First-principles data

- Cu3Pt9B5 (space group No. 189), geometry optimized at the r²SCAN level: r2SCAN + spin-orbit coupling ballistic conductance per area (across the (0001) plane) 0.487 ×10¹⁵ S/m², ballistic conductance per area (across the (10-10) plane) 0.153 ×10¹⁵ S/m², ballistic conductance per area (across the (11-20) plane) 0.149 ×10¹⁵ S/m², ballistic conductance per area (across the (10-11) plane) 0.458 ×10¹⁵ S/m²
- Bi3Sr2 (space group No. 52), DFT structure at the r2SCAN level, a axis longest and c shortest: PBEsol (remark: without dispersion, so weakly bound layers or chains may lie too far apart) ballistic conductance per area (across the (111) plane) 0.188 ×10¹⁵ S/m²
- rutile-type TaO2, geometry optimized at the r²SCAN level: r2SCAN (remark: the lattice has imaginary phonons at 295 K in one or more functionals) ballistic conductance per area (across the (001) plane) 0.894 ×10¹⁵ S/m², ballistic conductance per area (across the (100) plane) 0.385 ×10¹⁵ S/m², ballistic conductance per area (across the (110) plane) 0.381 ×10¹⁵ S/m², ballistic conductance per area (across the (101) plane) 0.824 ×10¹⁵ S/m², ballistic conductance per area (across the (111) plane) 0.775 ×10¹⁵ S/m²
- LaRh2Si2 (space group I4/mmm), r2SCAN structure: HSE06 ballistic conductance per area (across the (001) plane) 0.549 ×10¹⁵ S/m², ballistic conductance per area (across the (100) plane) 0.336 ×10¹⁵ S/m², ballistic conductance per area (across the (110) plane) 0.325 ×10¹⁵ S/m², ballistic conductance per area (across the (101) plane) 0.384 ×10¹⁵ S/m², ballistic conductance per area (across the (111) plane) 0.356 ×10¹⁵ S/m²
- OsTaTe4 (space group No. 31), r2SCAN-relaxed structure, a < b < c: r2SCAN (remark: without dispersion, so weakly bound layers or chains may lie too far apart) ballistic conductance per area (across the (111) plane) 0.178 ×10¹⁵ S/m²
- In2NiCa (space group No. 63), r2SCAN-relaxed structure, a < c < b: LAK ballistic conductance per area (across the (111) plane) 0.530 ×10¹⁵ S/m²
- body-centered cubic V, geometry optimized at the r²SCAN level: r2SCAN ballistic conductance per area (across the (001) plane) 2.19 ×10¹⁵ S/m², ballistic conductance per area (across the (110) plane) 2.10 ×10¹⁵ S/m², ballistic conductance per area (across the (111) plane) 2.10 ×10¹⁵ S/m²
- MoZrSi (space group No. 62), r2SCAN-relaxed structure, b < a < c: HSE06 ballistic conductance per area (across the (111) plane) 0.283 ×10¹⁵ S/m²
- RhPb (space group P6/mmm), r2SCAN structure: r2SCAN + spin-orbit coupling ballistic conductance per area (across the (0001) plane) 0.837 ×10¹⁵ S/m², ballistic conductance per area (across the (10-10) plane) 0.216 ×10¹⁵ S/m², ballistic conductance per area (across the (11-20) plane) 0.220 ×10¹⁵ S/m², ballistic conductance per area (across the (10-11) plane) 0.635 ×10¹⁵ S/m²
- CaNi2P2 (space group I4/mmm): LAK (remark: not checked against measurements) ballistic conductance per area (across the (001) plane) 0.660 ×10¹⁵ S/m², ballistic conductance per area (across the (100) plane) 0.575 ×10¹⁵ S/m², ballistic conductance per area (across the (110) plane) 0.570 ×10¹⁵ S/m², ballistic conductance per area (across the (101) plane) 0.594 ×10¹⁵ S/m², ballistic conductance per area (across the (111) plane) 0.574 ×10¹⁵ S/m², ballistic conductance per area (mean over all planes) 0.610 ×10¹⁵ S/m²
- Heusler ZnNi2Ge: TASK (remark: not checked against measurements) ballistic conductance per area (across the (001) plane) 1.05 ×10¹⁵ S/m², ballistic conductance per area (across the (110) plane) 1.04 ×10¹⁵ S/m², ballistic conductance per area (across the (111) plane) 1.05 ×10¹⁵ S/m², ballistic conductance per area (mean over all planes) 1.04 ×10¹⁵ S/m²
- Rb (space group Im-3m), r2SCAN structure: r2SCAN ballistic conductance per area (across the (001) plane) 0.285 ×10¹⁵ S/m², ballistic conductance per area (across the (110) plane) 0.283 ×10¹⁵ S/m², ballistic conductance per area (across the (111) plane) 0.284 ×10¹⁵ S/m²
- Mg4Rh7As6 (space group Im-3m), r2SCAN structure: PBEsol ballistic conductance per area (across the (001) plane) 0.266 ×10¹⁵ S/m², ballistic conductance per area (across the (110) plane) 0.281 ×10¹⁵ S/m², ballistic conductance per area (across the (111) plane) 0.291 ×10¹⁵ S/m²
- Pt3NaB (space group No. 191), geometry optimized at the r²SCAN level: r2SCAN ballistic conductance per area (across the (0001) plane) 0.551 ×10¹⁵ S/m², ballistic conductance per area (across the (10-10) plane) 0.510 ×10¹⁵ S/m², ballistic conductance per area (across the (11-20) plane) 0.533 ×10¹⁵ S/m², ballistic conductance per area (across the (10-11) plane) 0.586 ×10¹⁵ S/m²
- CoTaB2 (space group No. 62), r2SCAN-relaxed structure, b < a < c: PBEsol ballistic conductance per area (across the (001) plane) 0.281 ×10¹⁵ S/m², ballistic conductance per area (across the (100) plane) 0.247 ×10¹⁵ S/m², ballistic conductance per area (across the (010) plane) 0.281 ×10¹⁵ S/m², ballistic conductance per area (across the (110) plane) 0.284 ×10¹⁵ S/m², ballistic conductance per area (across the (101) plane) 0.272 ×10¹⁵ S/m², ballistic conductance per area (across the (011) plane) 0.287 ×10¹⁵ S/m²
- PtYSi (space group No. 62), r2SCAN-relaxed structure, b < a < c: HSE06 ballistic conductance per area (across the (111) plane) 0.506 ×10¹⁵ S/m²
- SnNb2C MAX phase, geometry optimized at the r²SCAN level: PBEsol ballistic conductance per area (across the (0001) plane) 0.476 ×10¹⁵ S/m², ballistic conductance per area (across the (10-10) plane) 0.732 ×10¹⁵ S/m², ballistic conductance per area (across the (11-20) plane) 0.721 ×10¹⁵ S/m², ballistic conductance per area (across the (10-11) plane) 0.725 ×10¹⁵ S/m²
- HgCa2 (space group No. 62), r2SCAN-relaxed structure, b < a < c: LAK ballistic conductance per area (across the (111) plane) 0.389 ×10¹⁵ S/m²
- ZrSi2-type HfGe2, geometry optimized at the r²SCAN level, axis convention c < a < b: r2SCAN ballistic conductance per area (across the (111) plane) 0.377 ×10¹⁵ S/m²
- AlB2-type ScB2 (space group P6/mmm), r2SCAN structure: HSE06 ballistic conductance per area (across the (0001) plane) 0.618 ×10¹⁵ S/m², ballistic conductance per area (across the (10-10) plane) 0.671 ×10¹⁵ S/m², ballistic conductance per area (across the (11-20) plane) 0.666 ×10¹⁵ S/m², ballistic conductance per area (across the (10-11) plane) 0.652 ×10¹⁵ S/m²
- Pt2LuSi (space group No. 62), DFT structure at the r2SCAN level, a axis longest and c shortest: r2SCAN + spin-orbit coupling ballistic conductance per area (across the (001) plane) 0.340 ×10¹⁵ S/m², ballistic conductance per area (across the (100) plane) 0.209 ×10¹⁵ S/m², ballistic conductance per area (across the (010) plane) 0.348 ×10¹⁵ S/m², ballistic conductance per area (across the (110) plane) 0.279 ×10¹⁵ S/m², ballistic conductance per area (across the (101) plane) 0.302 ×10¹⁵ S/m², ballistic conductance per area (across the (011) plane) 0.329 ×10¹⁵ S/m²
- PtScSi (space group No. 62), r2SCAN-relaxed structure, b < a < c: r2SCAN ballistic conductance per area (across the (111) plane) 0.501 ×10¹⁵ S/m²
- NiHfGe (space group No. 62), r2SCAN-relaxed structure, b < a < c: r2SCAN ballistic conductance per area (across the (001) plane) 0.0611 ×10¹⁵ S/m², ballistic conductance per area (across the (100) plane) 0.0442 ×10¹⁵ S/m², ballistic conductance per area (across the (010) plane) 0.0775 ×10¹⁵ S/m², ballistic conductance per area (across the (110) plane) 0.0720 ×10¹⁵ S/m², ballistic conductance per area (across the (101) plane) 0.0573 ×10¹⁵ S/m², ballistic conductance per area (across the (011) plane) 0.0750 ×10¹⁵ S/m²
- Zn3Y (space group No. 62), r2SCAN-relaxed structure, b < a < c: r2SCAN + spin-orbit coupling ballistic conductance per area (across the (111) plane) 0.464 ×10¹⁵ S/m²
- ScAg2In (space group Fm-3m), r2SCAN structure: r2SCAN ballistic conductance per area (across the (001) plane) 0.470 ×10¹⁵ S/m², ballistic conductance per area (across the (110) plane) 0.477 ×10¹⁵ S/m², ballistic conductance per area (across the (111) plane) 0.510 ×10¹⁵ S/m²
- CdCu2 Laves phase (space group No. 194): TASK (remark: not checked against measurements) ballistic conductance per area (across the (0001) plane) 0.699 ×10¹⁵ S/m², ballistic conductance per area (across the (10-10) plane) 0.804 ×10¹⁵ S/m², ballistic conductance per area (across the (11-20) plane) 0.831 ×10¹⁵ S/m², ballistic conductance per area (across the (10-11) plane) 0.793 ×10¹⁵ S/m², ballistic conductance per area (mean over all planes) 0.790 ×10¹⁵ S/m²
- Pt2Ca (space group No. 194), geometry optimized at the r²SCAN level: r2SCAN ballistic conductance per area (across the (0001) plane) 0.320 ×10¹⁵ S/m², ballistic conductance per area (across the (10-10) plane) 0.354 ×10¹⁵ S/m², ballistic conductance per area (across the (11-20) plane) 0.368 ×10¹⁵ S/m², ballistic conductance per area (across the (10-11) plane) 0.359 ×10¹⁵ S/m²
- Rh7Lu4Ge6 (space group No. 229), geometry optimized at the r²SCAN level: PBEsol ballistic conductance per area (across the (001) plane) 0.338 ×10¹⁵ S/m², ballistic conductance per area (across the (110) plane) 0.359 ×10¹⁵ S/m², ballistic conductance per area (across the (111) plane) 0.361 ×10¹⁵ S/m²
- SrNi2As2 (space group I4/mmm), r2SCAN structure: HSE06 ballistic conductance per area (across the (001) plane) 0.425 ×10¹⁵ S/m², ballistic conductance per area (across the (100) plane) 0.685 ×10¹⁵ S/m², ballistic conductance per area (across the (110) plane) 0.664 ×10¹⁵ S/m², ballistic conductance per area (across the (101) plane) 0.664 ×10¹⁵ S/m², ballistic conductance per area (across the (111) plane) 0.655 ×10¹⁵ S/m²
- AgCa2Si3 (space group No. 69), r2SCAN-relaxed structure, a < b < c: r2SCAN ballistic conductance per area (across the (111) plane) 0.114 ×10¹⁵ S/m²
- SrRu2As2 (space group I4/mmm), r2SCAN structure: r2SCAN ballistic conductance per area (across the (001) plane) 0.296 ×10¹⁵ S/m², ballistic conductance per area (across the (100) plane) 0.325 ×10¹⁵ S/m², ballistic conductance per area (across the (110) plane) 0.315 ×10¹⁵ S/m², ballistic conductance per area (across the (101) plane) 0.333 ×10¹⁵ S/m², ballistic conductance per area (across the (111) plane) 0.318 ×10¹⁵ S/m²
- La3Sn4 (space group Cmcm), r2SCAN structure, axes a < b < c: LAK ballistic conductance per area (across the (001) plane) 0.230 ×10¹⁵ S/m², ballistic conductance per area (across the (100) plane) 0.210 ×10¹⁵ S/m², ballistic conductance per area (across the (010) plane) 0.160 ×10¹⁵ S/m², ballistic conductance per area (across the (110) plane) 0.208 ×10¹⁵ S/m², ballistic conductance per area (across the (101) plane) 0.213 ×10¹⁵ S/m², ballistic conductance per area (across the (011) plane) 0.182 ×10¹⁵ S/m²